Computed values

## La,Ta co-doped antipolar orthorhombic Pbca ZrO$_2$ with 3.12% La and 3.12% Ta on the cation sites, stress-free, Zr$_{30}$LaTaO$_{64}$ SQS supercell, one configuration
r2SCAN+rVV10 results
cell volume normalised by the number of cation sites: 33.90 Å³

## polar orthorhombic Hf$_{0.75}$Zr$_{0.25}$O$_2$ (space group 29) with cation-site La at 12.5% and compensating O vacancies on 3.12% of the O sublattice, stress-free, Hf$_{21}$Zr$_7$La$_4$O$_{62}$ SQS supercell, one configuration
r2SCAN+rVV10 results
cell volume normalised by the number of cation sites: 34.68 Å³
⟨δ$_{polar}$⟩ of the anions from fluorite sites: 0.229 angstrom

## wurtzite Al0.67Sc0.33N with La on 16.7% of the cation sites, (0001) film at -1% biaxial strain, one quasi-random Al24Sc16La8N48 cell, lowest unconstrained path found for polarization reversal in 48 formula units
r2SCAN+rVV10 results
transition-state volume per cation: 26.18 Å³
c/a (TS): 1.562
calculated band gap (at the transition state): 2.6 eV

## wurtzite Al$_{0.67}$Sc$_{0.33}$N with 2.08% Lu on the cation sublattice, stress-free, single Al$_{31}$Sc$_{16}$LuN$_{48}$ special quasirandom structure, collective polarization reversal through the hexagonal-BN-like intermediate
r2SCAN+rVV10 results
transition-state volume per cation: 22.24 Å³
c/a (TS): 1.293
calculated band gap (at the transition state): 2.0 eV

## wurtzite Al$_{0.67}$Sc$_{0.33}$N with 12.5% Be on the cation sublattice compensated by V_N on 4.17% of N sites, fully relaxed, one Al$_{26}$Sc$_{16}$Be$_6$N$_{46}$ SQS, lowest unconstrained polarization switching pathway found for 48 f.u.
r2SCAN+rVV10 results
transition-state volume per cation: 22.59 Å³
c/a (TS): 1.483
calculated band gap (at the transition state): 1.4 eV

## polar orthorhombic HfO$_2$ (space group 29) with cation-site Ca at 3.12% and compensating O vacancies on 1.56% of the O sublattice, +2% biaxially strained (001) film, disorder represented by a single Hf$_{31}$CaO$_{63}$ SQS, concerted polarization flip, polar and spacer layers exchanging roles
r2SCAN+rVV10 results
transition-state volume per cation: 34.39 Å³
calculated band gap (at the transition state): 4.2 eV

## polar orthorhombic Hf$_{0.5}$Zr$_{0.5}$O$_2$ (space group 29) with cation-site Y at 6.25% and compensating O vacancies on 1.56% of the O sublattice, ε = 0% (biaxial), (111) film, Hf$_{15}$Zr$_{15}$Y$_2$O$_{63}$ SQS supercell, uniform P reversal along the tetragonal-mediated path
r2SCAN+rVV10 results
transition-state volume per cation: 33.77 Å³
calculated band gap (at the transition state): 4.2 eV

## monoclinic (P21/c) HfO2 with La on 12.5% of the cation sites and compensating vacancies on 3.12% of the O sites, clamped to the polar phase's (001) plane at -2% biaxial strain, in its own lowest orientation, one quasi-random Hf28La4O62 cell
r2SCAN+rVV10 results
cell volume normalised by the number of cation sites: 34.68 Å³
σ$_{in}$-plane, mean (+ tensile, − compressive): -8.8 GPa

## HfO$_2$ (Pca2₁) doped with Ce at 25% of the cation sublattice, fully relaxed at zero stress, one Hf$_{24}$Ce$_8$O$_{64}$ special quasirandom structure, uniform switching path that exchanges the polar and spacer layers
r2SCAN+rVV10 results
transition-state volume per cation: 35.07 Å³
calculated band gap (at the transition state): 2.4 eV

## ZrO$_2$ (Pca2₁) doped with Ti at 6.25% of the cation sublattice, (001) film, 0% biaxial strain, Zr$_{30}$Ti$_2$O$_{64}$ SQS cell, homogeneous polarization switching via Pbcm with O crossing the cation planes
r2SCAN+rVV10 results
transition-state volume per cation: 32.85 Å³
calculated band gap (at the transition state): 3.5 eV

## polar orthorhombic HfO$_2$ (space group 29) with cation-site Sr at 3.12% and compensating O vacancies on 1.56% of the O sublattice, Hf$_{31}$SrO$_{63}$ SQS supercell, one configuration, matched to the polar phase's (111) plane at -3% biaxial strain, own lowest-energy orientation
r2SCAN+rVV10 results
cell volume normalised by the number of cation sites: 32.20 Å³
σ$_{in}$-plane, mean (+ tensile, − compressive): -13.3 GPa

## wurtzite ZnO with Ca on 8.33% of the cation sites, stress-free, one quasi-random Zn44Ca4O48 cell, lowest unconstrained path found for polarization reversal in 48 formula units
r2SCAN+rVV10 results
transition-state volume per cation: 24.55 Å³
c/a (TS): 1.576
calculated band gap (at the transition state): 1.5 eV

## monoclinic P21/c HfO$_2$ with 6.25% cation-site Al doping and 1.56% of O sites vacant for charge compensation, Hf$_{30}$Al$_2$O$_{63}$ SQS supercell, one configuration, matched to the polar phase's (111) plane at +3% biaxial strain, own lowest-energy orientation
r2SCAN+rVV10 results
cell volume normalised by the number of cation sites: 33.31 Å³
σ$_{in}$-plane, mean (+ tensile, − compressive): -0.3 GPa

## Pca2₁ HfO$_2$ with 6.25% Sr on cation sites and compensating vacancies on 3.12% of O sites, dopants filling adjacent cation planes perpendicular to the b axis in turn, zero stress, Hf$_{30}$Sr$_2$O$_{62}$ supercell, homogeneous switching via Pbcm with O atoms crossing the cation planes
r2SCAN+rVV10 results
transition-state volume per cation: 33.10 Å³
calculated band gap (at the transition state): 3.1 eV

## GaN in the flat-layer P6_3/mmc-type hexagonal structure (planarity imposed), 6.25% of cation sites occupied by B, stress-free, Ga$_{45}$B$_3$N$_{48}$ SQS supercell, one configuration
r2SCAN+rVV10 results
cell volume normalised by the number of cation sites: 22.10 Å³
axial ratio: 1.516

## HfO$_2$ (Pca2₁) doped with Ti at 6.25% of the cation sublattice, (001)-oriented film at -2% biaxial strain, single Hf$_{30}$Ti$_2$O$_{64}$ special quasirandom structure
r2SCAN+rVV10 results
cell volume normalised by the number of cation sites: 31.93 Å³
⟨δ$_{polar}$⟩ of the anions from fluorite sites: 0.303 angstrom
σ$_{in}$-plane, mean (+ tensile, − compressive): -10.4 GPa

## wurtzite GaN with 50% Gd on the cation sublattice, stress-free, single Ga$_{24}$Gd$_{24}$N$_{48}$ special quasirandom structure, collective polarization reversal through the hexagonal-BN-like intermediate
r2SCAN+rVV10 results
remark: 4f levels left out
transition-state volume per cation: 29.09 Å³
c/a (TS): 1.340
calculated band gap (at the transition state): 1.4 eV

## wurtzite ZnO co-doped with Li (8.33% of cation sites) and In (8.33% of cation sites), fully relaxed, one Zn$_{40}$Li$_4$In$_4$O$_{48}$ SQS, lowest unconstrained polarization switching pathway found for 48 f.u.
r2SCAN+rVV10 results
transition-state volume per cation: 24.19 Å³
c/a (TS): 1.584
calculated band gap (at the transition state): 1.0 eV

## wurtzite GaN co-doped with Be (25% of cation sites) and Si (25% of cation sites), stress-free, Ga$_{24}$Be$_{12}$Si$_{12}$N$_{48}$ SQS supercell, one configuration
r2SCAN+rVV10 results
cell volume normalised by the number of cation sites: 19.66 Å³
axial ratio: 1.626
average internal parameter u: 0.3763

## antipolar orthorhombic (Pbca) HfO2 with Mg on 3.12% of the cation sites and compensating vacancies on 1.56% of the O sites, clamped to the polar phase's (001) plane at 0% biaxial strain, in its own lowest orientation, one quasi-random Hf31MgO63 cell
r2SCAN+rVV10 results
cell volume normalised by the number of cation sites: 33.05 Å³
σ$_{in}$-plane, mean (+ tensile, − compressive): 1.7 GPa

## wurtzite-type ZnO, (0001) epitaxial film, biaxial strain of -2%, spatially uniform P reversal passing through hexagonal BN-like layers
r2SCAN+rVV10 results
transition-state volume per cation: 21.58 Å³
c/a (TS): 1.578
calculated band gap (at the transition state): 1.4 eV

## wurtzite GaN with 8.33% La on the cation sublattice, ε = +3% (biaxial), (0001) film, Ga$_{44}$La$_4$N$_{48}$ SQS supercell, collective wurtzite-to-wurtzite inversion via the layered-hexagonal geometry
r2SCAN+rVV10 results
transition-state volume per cation: 23.77 Å³
c/a (TS): 1.466
calculated band gap (at the transition state): 1.8 eV

## wurtzite AlN co-doped with Mg (25% of cation sites) and Mo (8.33% of cation sites), stress-free, single Al$_{32}$Mg$_{12}$Mo$_4$N$_{48}$ special quasirandom structure, collective polarization reversal through the hexagonal-BN-like intermediate
r2SCAN+rVV10 results
remark: an electronic state is unsure
transition-state volume per cation: 21.22 Å³
c/a (TS): 1.310

## zincblende AlN with 66.7% Ga cation substitution, stress-free, Ga$_{32}$Al$_{16}$N$_{48}$ SQS supercell, one configuration
r2SCAN+rVV10 results
cell volume normalised by the number of cation sites: 21.99 Å³